Computed values

Calculations on Al7RhNi6Ag2 (space group I-42m) with DFT-PBEsol yield a formation energy of -0.42 eV/atom.
Calculations on the (1 0 0) surface plane of ZnTe (zinc telluride) (space group P4_2/mnm) (11.1 Å thick) with r2SCAN+SOC yield an electron affinity of 3.42 eV. Experimentally, ZnTe (F-43m) has an electron affinity of 3.5 eV (approximate value).
Calculations on Al substituting for Ti in TiSiO4 (space group F-43m) (1 in 4) with DFT (r2SCAN) yield a net spin moment of the cell of 1 μB and a largest spin moment on one atom of 0.120 μB.
With optPBE-vdW, we obtain for the (10-10) surface of Zr6CuTe2 (space group P-62m) (6.6 Å film) a density of states within about 0.2 eV of the Fermi level of 1.527 states/eV per atom.
With vdW-DF3-opt2, we obtain for InP (indium phosphide) (space group P4_2/mnm) a computed band gap of 0.56 eV. In the lab, InP (sphalerite, F-43m) shows a band gap of 1.35 eV (at Γ).
With DFT (r2SCAN), we obtain for a neutral Al antisite on the Zn site in Al1 La1 Zn1 (space group Pnma) (24 atoms/cell) a mean outward shift of the defect site's first shell of neighbours of 0.020 Å and a largest shift of a host atom of 0.053 Å.
Calculations on the (1 0 0) surface plane of Ga2 In2 Mg7 (space group C2/m) (6.8 Å thick) with rMS-RPBEl (remark: doubtful: it includes the strain energy of another functional's geometry) yield a surface energy of 0.69 J/m2.
With hybrid DFT (HSE06), we obtain for Ag1 Cu2 Sc4 Zn1 (space group R-3m) a density of states within about 0.4 eV of the Fermi level of 0.585 states/eV per atom.
Calculations on a neutral Mn vacancy defect in Mn1 O4 Ti1 (space group P2/c) (24 atoms/cell) with r2SCAN+rVV10 (remark: not the ground state) yield a net spin moment of the cell of 5 μB and a largest spin moment on one atom of 2.474 μB.
Calculations on a neutral Ge vacancy (next to 4 Ge, 5 Pd and 1 Zr) in ZrPd3Ge3Si (space group Pm) (32-atom cell) with hybrid DFT (HSE06) yield a density of states within about 0.4 eV of the Fermi level of 0.397 states/eV per atom.
Calculations on the (100) surface of HgS (space group P42/mnm) (14.3 Å film) with DFT (LDA) yield an electron affinity of 5.48 eV.
Calculations on In on the Cu site in stannite Cu2HgSnTe4 (1 out of 8) with DFT (LDA) (remark: doubtful: it includes the strain energy of another functional's geometry) yield a substitution energy of 0.52 eV.
With hybrid DFT (HSE06), we obtain for a (101) thin film of Pt1 Te1 (approximately 14 Å thick) (remark: doubtful) a computed band gap of 0.47 eV.
Calculations on the (1 0 0) surface plane of Al2 Ti1 V1 (space group I4/mmm) (11.6 Å thick) with MVS yield a density of states within about 0.2 eV of the Fermi level of 0.627 states/eV per atom.
With vdW-DF2, we obtain for B2 C2 Sm1 (space group P4/mbm) a density of states within about 0.2 eV of the Fermi level of 1.071 states/eV per atom, a spin polarisation near the Fermi level of 92.19 % and a largest spin moment on one atom of 5.313 μB.
With DFT (r2SCAN), we obtain for O on the N site (site 2 of 2) in C1 N2 Ta2 W1 (space group P1) (1 out of 12) a substitution energy of -0.78 eV.
With DFT-PBEsol, we obtain for the (1 0 1) surface plane of Ge2 Ru3 V1 (space group P4/mmm) (8.5 Å thick) a density of states within about 0.2 eV of the Fermi level of 0.750 states/eV per atom and a largest spin moment on one atom of 0.000 μB.
Calculations on W on the In site in In1 Pd3 (space group Pm-3m) (1 out of 8) with DFT-PBEsol yield a density of states within about 0.4 eV of the Fermi level of 0.605 states/eV per atom.
With HSEsol, we obtain for the (110) surface of Hf2CuGe (space group P21/m) (9.0 Å film) a density of states within about 0.2 eV of the Fermi level of 0.760 states/eV per atom.
Calculations on the (1 0 0) surface plane of Ag1 Ba1 Bi1 (space group P4/nmm) (7.5 Å thick) with r2SCAN+D3(BJ)-ATM yield an electron affinity of 3.07 eV.
Calculations on As6 B1 In5 (space group Pm) with DFT (r2SCAN) yield a formation energy of -0.19 eV/atom.
Calculations on the (1 0 0) surface plane of Bi1 In1 Mg2 (space group Pmmn) (10.6 Å thick) with DFT-PBEsol (remark: doubtful: the cells may differ in a second way, such as a distortion that only some of them made, so their differences needn't come from the stated change) yield a work function of 3.67 eV.
With HSE12s, we obtain for Al substituting for Ga (site 2 of 5) in Ba2CuGa7 (space group Cmm2) (1 in 21) (remark: doubtful) a density of states within about 0.4 eV of the Fermi level of 0.301 states/eV per atom.
Calculations on a neutral Cu vacancy defect in Ag1 Cu2 Pd3 (space group P4/mmm) (24-atom supercell, referenced to the pure elements) with r2SCAN+D3(BJ) yield a formation energy of 1.55 eV.